Simulation summary

Formula	Symmetry	Case	Method	Result
monoclinic Cs₂Ac₂SeS₃	Pm	uniaxial strain ∥ [100]: +1.6%	r²SCAN+D4	orientationally averaged electronic relative permittivity ε_r,∞ 4.189; zero-frequency electronic refractive index (directional average) 2.047
cubic Mg₃CdS₄	P-43m	-	r²SCAN+D4	orientationally averaged electronic relative permittivity ε_r,∞ 4.135; zero-frequency electronic refractive index (directional average) 2.034; birefringence Δn (n_e − n_o) 0.000